{"formula": "AlGa3In2N6", "sg": "R3, rhombohedral", "case": "Ga_In⁰ (site 1 of 2), 24-atom cell, from the pure elements", "xc": "WC", "remark": "doubtful: it includes the strain energy of another functional's geometry", "formation energy E_f [eV]": -1.54}
{"formula": "LaFI2", "sg": "P6_3/mmc, hexagonal", "case": "2D form, 1 layer", "xc": "TPSS", "conduction band minimum below the vacuum level [eV]": 3.73}
{"formula": "CdCu2GeTe4", "sg": "C2, monoclinic", "xc": "SG4", "average volume per atom [Å^3/atom]": 27.9}
{"formula": "Mo4WSe10", "sg": "Cm, monoclinic", "xc": "DFT (LDA)", "computed min. direct gap [eV]": 1.384, "experiment": "Mo0.8W0.2Se2 (alloy, P63/mmc): smallest direct gap = 1.55 eV (single crystal, 300 K, A exciton transition energy, exciton binding not added, piezoreflectance)"}